Computed values

LAK on r²SCAN geometries predicts that an O atom (bonded to 2 In and 1 Ga; 2.99 Å from the defect) at interstitial H (charge -1; as a hydroxyl; nearest metals Ga at 2.3 Å, In at 2.6 Å, Zn at 3.0 Å, Ga at 3.1 Å and In at 3.1 Å) in amorphous InGaZnO4 of low density (4.75 g/cm³) (remark: such values missed their lab check; a learned potential made the glass; metals trap two of the electrons, and in HSE06 such forms are almost never as stable as charge +1) has a quadrupole coupling C_Q of ¹⁷O of 4.75 MHz.